Computed values

Q: What does HSE06-D3(BJ)//r2SCAN+rVV10 give for a neutral P atom on Si's site in H-covered Si(001)-2×1, strained by +1.5% in its plane (2.44 nm² cell) (remark: r2SCAN+rVV10 missed its lab check; its electronic state is in doubt)?
A: The surface-layer segregation energy, referenced to the ninth layer, negative if favourable is 0.00 eV, the ΔE(9→2), negative when favorable is -0.11 eV, the segregation energy from the ninth to the third atomic layer (between the dimer rows), negative if favourable is 0.27 eV, the E(layer 3, under a dimer row) − E(layer 9) is -0.28 eV, the energy of the atom in the fourth layer between the dimer rows relative to the ninth layer is 0.15 eV and the segregation energy to the 4th atomic layer from the 9th, under a dimer row (negative = energetically favored) is -0.19 eV.

Task: estimate the r2SCAN+rVV10 result for a neutral B atom on Ge's site in clean Ge(001)-2×1 with −3.0% in-plane biaxial strain (1.20 nm² surface cell) (remark: this method missed its lab check).
Answer: surface-layer segregation energy, referenced to the ninth layer, negative if favourable 0.55 eV, ΔE(9→2), negative when favorable 0.28 eV, segregation energy from the ninth to the third atomic layer (between the dimer rows), negative if favourable 0.27 eV, E(layer 3, under a dimer row) − E(layer 9) 0.06 eV, energy of the atom in the fourth layer between the dimer rows relative to the ninth layer 0.20 eV and segregation energy to the 4th atomic layer from the 9th, under a dimer row (negative = energetically favored) -0.17 eV

Task: estimate the r2SCAN+rVV10 result for a neutral Te atom on Si's site in (2×1) phase of H-covered Si(001) (2.36 nm² surface cell) (remark: this method missed its lab check).
Answer: surface-layer segregation energy, referenced to the ninth layer, negative if favourable -0.86 eV, ΔE(9→2), negative when favorable -0.40 eV, segregation energy from the ninth to the third atomic layer (between the dimer rows), negative if favourable -0.03 eV, energy of the atom in the fourth layer between the dimer rows relative to the ninth layer -0.09 eV, segregation energy to the 4th atomic layer from the 9th, under a dimer row (negative = energetically favored) 0.21 eV and layer-9-to-layer-6 segregation energy, negative values favour segregation 0.01 eV

Task: estimate the rev-vdW-DF2//r2SCAN+rVV10 result for a neutral Sn atom on Si's site in clean Si(001)-2×1, strained by −3.0% in its plane (2.22 nm² cell) (remark: r2SCAN+rVV10 missed its lab check).
Answer: surface-layer segregation energy, referenced to the ninth layer, negative if favourable -1.25 eV, ΔE(9→2), negative when favorable -0.40 eV, segregation energy from the ninth to the third atomic layer (between the dimer rows), negative if favourable -0.32 eV, E(layer 3, under a dimer row) − E(layer 9) -0.26 eV, energy of the atom in the fourth layer between the dimer rows relative to the ninth layer -0.24 eV and segregation energy to the 4th atomic layer from the 9th, under a dimer row (negative = energetically favored) 0.06 eV

Q: What does HSE06-D3(BJ)//r2SCAN+rVV10 give for a neutral Pb atom on Si's site in H-saturated Si(001)-(2×1) with in-plane strain ε_xx = ε_yy = −3.0% (2.22 nm² supercell) (remark: r2SCAN+rVV10 missed its lab check)?
A: The segregation energy from the ninth atomic layer to the top atomic layer (negative if favourable) is -0.18 eV, the segregation energy from the ninth atomic layer to the second atomic layer (negative if favourable) is -0.20 eV, the segregation energy from the ninth atomic layer to the third atomic layer (between the dimer rows) (negative if favourable) is -0.24 eV, the segregation energy from the ninth atomic layer to the third atomic layer (under a dimer row) (negative if favourable) is 0.05 eV, the segregation energy from the ninth atomic layer to the fourth atomic layer (between the dimer rows) (negative if favourable) is -0.24 eV and the segregation energy from the ninth atomic layer to the fourth atomic layer (under a dimer row) (negative if favourable) is 0.20 eV.

Q: What does RPBE//r2SCAN+rVV10 give for a neutral N atom on Si's site in clean Si(001)-2×1 (2.36 nm² cell) (remark: r2SCAN+rVV10 missed its lab check; includes a rearrangement of the surface)?
A: The surface-layer segregation energy, referenced to the ninth layer, negative if favourable is -2.17 eV, the segregation energy from the ninth to the third atomic layer (between the dimer rows), negative if favourable is 0.01 eV, the E(layer 3, under a dimer row) − E(layer 9) is -1.35 eV, the energy of the atom in the fourth layer between the dimer rows relative to the ninth layer is -0.02 eV, the segregation energy to the 4th atomic layer from the 9th, under a dimer row (negative = energetically favored) is -1.48 eV and the layer-9-to-layer-6 segregation energy, negative values favour segregation is -0.02 eV.

Task: estimate the rev-vdW-DF2//r2SCAN+rVV10 result for a neutral Sb atom on Si's site in clean Si(001)-2×1 (2.36 nm² cell) (remark: r2SCAN+rVV10 missed its lab check).
Answer: surface-layer segregation energy, referenced to the ninth layer, negative if favourable -1.56 eV, ΔE(9→2), negative when favorable -0.46 eV, segregation energy from the ninth to the third atomic layer (between the dimer rows), negative if favourable -0.34 eV, E(layer 3, under a dimer row) − E(layer 9) -0.16 eV, energy of the atom in the fourth layer between the dimer rows relative to the ninth layer -0.31 eV and segregation energy to the 4th atomic layer from the 9th, under a dimer row (negative = energetically favored) -0.20 eV

Q: What does RPBE//r2SCAN+rVV10 give for a neutral Ge atom on Si's site in H/Si(001)-(2×1) with ε∥ = +3.0% (2.51 nm² surface cell) (remark: r2SCAN+rVV10 missed its lab check)?
A: The surface-layer segregation energy, referenced to the ninth layer, negative if favourable is 0.09 eV, the ΔE(9→2), negative when favorable is -0.02 eV, the segregation energy from the ninth to the third atomic layer (between the dimer rows), negative if favourable is -0.06 eV, the E(layer 3, under a dimer row) − E(layer 9) is 0.05 eV, the energy of the atom in the fourth layer between the dimer rows relative to the ninth layer is -0.05 eV and the segregation energy to the 4th atomic layer from the 9th, under a dimer row (negative = energetically favored) is 0.04 eV.

Task: estimate the r2SCAN+rVV10 result for a neutral C atom on Si's site in clean Si(001)-2×1, strained by −1.5% in its plane (2.29 nm² supercell) (remark: this method missed its lab check).
Answer: segregation energy from the ninth atomic layer to the top atomic layer (negative if favourable) -0.69 eV, segregation energy from the ninth atomic layer to the second atomic layer (negative if favourable) -0.20 eV, segregation energy from the ninth atomic layer to the third atomic layer (between the dimer rows) (negative if favourable) 0.38 eV, segregation energy from the ninth atomic layer to the third atomic layer (under a dimer row) (negative if favourable) -0.70 eV, segregation energy from the ninth atomic layer to the fourth atomic layer (between the dimer rows) (negative if favourable) 0.29 eV and segregation energy from the ninth atomic layer to the fourth atomic layer (under a dimer row) (negative if favourable) -0.64 eV

Q: What does HSE06-D3(BJ)//r2SCAN+rVV10 give for a neutral S atom on Si's site in (2×1) phase of Cl-covered Si(001) (2.36 nm² surface cell) (remark: r2SCAN+rVV10 missed its lab check; includes a rearrangement of the surface; other bonds change too)?
A: The surface-layer segregation energy, referenced to the ninth layer, negative if favourable is -1.57 eV.

Task: estimate the r2SCAN+rVV10 result for a neutral As atom on Si's site in bare Si(001)-2×1 surface (2.36 nm² surface cell) (remark: this method missed its lab check).
Answer: surface-layer segregation energy, referenced to the ninth layer, negative if favourable -1.34 eV, ΔE(9→2), negative when favorable -0.33 eV, segregation energy from the ninth to the third atomic layer (between the dimer rows), negative if favourable -0.08 eV, E(layer 3, under a dimer row) − E(layer 9) -0.33 eV, energy of the atom in the fourth layer between the dimer rows relative to the ninth layer -0.13 eV and segregation energy to the 4th atomic layer from the 9th, under a dimer row (negative = energetically favored) -0.43 eV

Q: What does r2SCAN+rVV10 give for a neutral In atom on Ge's site in bare Ge(001)-2×1 surface (1.28 nm² surface cell) (remark: this method missed its lab check)?
A: The surface-layer segregation energy, referenced to the ninth layer, negative if favourable is -0.95 eV, the ΔE(9→2), negative when favorable is -0.33 eV, the segregation energy from the ninth to the third atomic layer (between the dimer rows), negative if favourable is -0.38 eV, the energy of the atom in the fourth layer between the dimer rows relative to the ninth layer is -0.21 eV, the segregation energy to the 4th atomic layer from the 9th, under a dimer row (negative = energetically favored) is -0.02 eV and the layer-9-to-layer-6 segregation energy, negative values favour segregation is -0.04 eV.

Q: What does RPBE//r2SCAN+rVV10 give for a neutral Ga atom on Ge's site in bare Ge(001)-2×1 surface (1.28 nm² surface cell) (remark: r2SCAN+rVV10 missed its lab check; may include the trapping of the dopant's carrier)?
A: The surface-layer segregation energy, referenced to the ninth layer, negative if favourable is -0.35 eV, the ΔE(9→2), negative when favorable is 0.45 eV, the segregation energy from the ninth to the third atomic layer (between the dimer rows), negative if favourable is -0.11 eV, the E(layer 3, under a dimer row) − E(layer 9) is -0.02 eV, the energy of the atom in the fourth layer between the dimer rows relative to the ninth layer is -0.06 eV and the segregation energy to the 4th atomic layer from the 9th, under a dimer row (negative = energetically favored) is 0.02 eV.